Simulation summary

Task: estimate the HSE result for Zn_Mo in wolframite-type MgMoO4 (1 in 4) (remark: doubtful: the cell isn't fully relaxed).
Answer: ΔE_sub 10.07 eV

Task: estimate the HSE result for Na_Hf in rock-salt HfC (1 in 16).
Answer: ΔE_sub 8.17 eV

Task: estimate the r²SCAN result for C_Zn in ZnTe (1 in 16).
Answer: ΔE_sub 5.80 eV

Task: estimate the GGA-PBEsol result for P substituting for N (next to 3 Hf and 3 Sc) in Sc5Hf3N8 in R-3m (1 in 16).
Answer: ΔE_sub 3.68 eV

Task: estimate the r²SCAN result for Bi substituting for Cu in Cu2ZnSnSe4 in I-42m (1 in 10) (remark: doubtful).
Answer: ΔE_sub 2.14 eV

Q: What does GGA-PBEsol give for Sb_Ge (site 1 of 3) in SiGe in P3m1 (1 in 12)?
A: The ΔE_sub is 0.90 eV.

Q: What does r2SCAN+SOC give for Y_Ti in D019 Ti3Al (1 in 18)?
A: The ΔE_sub is 1.40 eV.

Q: What does GGA-PBEsol give for Fe_Ta (12-fold site) in Ta3B2 in P4/mbm (1 in 18)?
A: The ΔE_sub is 0.53 eV.

Task: estimate the r²SCAN result for Bi_Te (4-fold site) in Nb3Sb2Te5 in I-43m (1 in 20).
Answer: ΔE_sub 1.45 eV

Task: estimate the SevenNet-l3i5 (machine-learned potential) result for In_Zn in Cd3ZnS3Se in Cm (1 in 4).
Answer: ΔE_sub 0.29 eV

Task: estimate the GGA-PBEsol result for Pb_Al (site 9 of 9) in PtAgCuAl9 in P4mm (1 in 36).
Answer: ΔE_sub 1.36 eV

Task: estimate the GGA-PBEsol result for Ir_Cr in TaCr2 in Fd-3m (1 in 16).
Answer: ΔE_sub -0.57 eV

Q: What does MACE-MPA-0 (machine-learned potential) give for Si substituting for Ge in Fe2CoGe in F-43m (1 in 8)?
A: The ΔE_sub is -0.78 eV.

Q: What does GGA-PBEsol give for Li substituting for Zn (site 2 of 3) in CdZnSSe in Pmm2 (1 in 6)?
A: The ΔE_sub is 0.28 eV.

Task: estimate the r2SCAN+rVV10 result for In_Zr (6-fold site) in hexagonal ZrO in P-62m (1 in 18).
Answer: ΔE_sub 4.25 eV

Task: estimate the optPBE-vdW result for Br_Se in a sheet of Pd2Te2SeS (1 in 4) (remark: doubtful: it includes the strain energy of another functional's geometry).
Answer: ΔE_sub -0.23 eV

Task: estimate the HSE result for Sb_Se in Pb2SeTe in R3m (1 in 7) (remark: doubtful: it includes the strain energy of another functional's geometry).
Answer: ΔE_sub 1.93 eV

Q: What does PET-OMat-S (machine-learned potential) give for vanadium incorporated on the hafnium sublattice in C14 HfMn2 in P6_3/mmc (1 in 12)?
A: The ΔE_sub is 0.75 eV.

Q: What does optB88-vdW give for Li_Na in KNaTa2O6 in Fm-3m (1 in 4) (remark: doubtful: it includes the strain energy of another functional's geometry)?
A: The ΔE_sub is 0.15 eV.

Q: What does HSE give for Au substituting for Ru in ScHfRuNi in F-43m (1 in 8)?
A: The ΔE_sub is 0.90 eV.

Task: estimate the optB88-vdW result for Pb_Sr in BaSrAg2Te2F2 in P4mm (1 in 4).
Answer: ΔE_sub 3.76 eV

Task: estimate the HSE result for Pb_Ga (site 1 of 3) in La2Pt3InGa4 in C222 (1 in 12).
Answer: ΔE_sub 1.14 eV

Q: What does vdW-DF2 give for Pb substituting for In in In2Si2O7 in C2/m (1 in 6) (remark: doubtful: it includes the strain energy of another functional's geometry)?
A: The ΔE_sub is 1.83 eV.

Q: What does GGA-PBEsol give for In_Ge (next to 1 Al and 3 Ge) in AlGeP in P3m1 (1 in 8)?
A: The ΔE_sub is 1.12 eV.

Q: What does HSE give for Lu substituting for Sc in Sc2RuNi in Fm-3m (1 in 16) (remark: doubtful: it includes the strain energy of another functional's geometry)?
A: The ΔE_sub is 0.42 eV.

Q: What does HSE give for Zn_Al in PtPdAl in Pnma (1 in 8)?
A: The ΔE_sub is 1.29 eV.

Task: estimate the HSE result for Sn_Te in chalcopyrite CuGaTe2 (1 in 16) (remark: doubtful: it includes the strain energy of another functional's geometry).
Answer: ΔE_sub 2.09 eV

Q: What does GGA-PBEsol give for Bi_Sn in Mg3RuPd2Sn3 in P-62m (1 in 9)?
A: The ΔE_sub is 0.57 eV.

Q: What does r2SCAN+D3(BJ) give for Zr_Sc in Sc2Pt5Ge in Pbam (1 in 8)?
A: The ΔE_sub is 0.81 eV.

Q: What does OFR2 give for Sb_S (site 1 of 2) in 4Hb-TaS2 in P6_3/mmc (1 in 24) (remark: doubtful: it includes the strain energy of another functional's geometry)?
A: The ΔE_sub is 2.23 eV.

Q: What does GGA-PBEsol give for Sn_Hf in HfZrNbN3 in P-6m2 (1 in 8)?
A: The ΔE_sub is 5.99 eV.

Task: estimate the r2SCAN+SOC result for Pb_Ga (site 2 of 2) in In2GeGa2Te5 in Cm (1 in 6) (remark: doubtful: it includes the strain energy of another functional's geometry).
Answer: ΔE_sub -0.22 eV